Formula & Space group & System & Theory & Remark & Result \\
\hline
W2Mo3S9Se & - & neutral S vacancy (site 6 of 9) in a sheet, 30-atom cell & r2SCAN & doubtful & ionisation energy 5.76 eV \\
Rh$_6$Ti$_2$B & No. 225 & (111) slab, 9.0 Å thick layer & PBEsol & - & D(E) averaged from about 0.2 eV below to about 0.2 eV above E$_F$ 0.930 states/eV per atom \\